{"compound": "gas-phase H + NiCl2 abstraction product complex before dissociation into NiCl and HCl", "system": "doublet state", "method": "PW6B95-D3(BJ)//ωB97X-D3(BJ)", "remark": "not checked against measurements", "enthalpy at 298 K relative to the separated reactants [kJ/mol]": -156.6}
{"compound": "the product complex of the gas-phase ligand exchange AlF3 + AlI3 → AlF2I + AlFI2", "system": "singlet", "method": "PBE0-D3(BJ)//ωB97X-D3(BJ)", "remark": "not checked against measurements", "enthalpy at 298 K relative to the separated reactants [kJ/mol]": -174.0}
{"compound": "the product complex of the gas-phase abstraction WCl5 + CH3 → WCl4 + CH3Cl", "system": "triplet", "method": "ωB97M-V//ωB97X-D3(BJ)", "remark": "not checked against measurements; strong spin-orbit coupling is left out", "enthalpy at 298 K relative to the separated reactants [kJ/mol]": -152.7}
{"compound": "the reactant complex of the gas-phase abstraction Ru(C2H5)Cp(CO)2 + CH3 → Ru(C2H4)Cp(CO)2 + CH4", "system": "doublet", "method": "ωB97M-V//ωB97X-D3(BJ)", "remark": "not checked against measurements", "enthalpy at 298 K relative to the separated reactants [kJ/mol]": -2.0}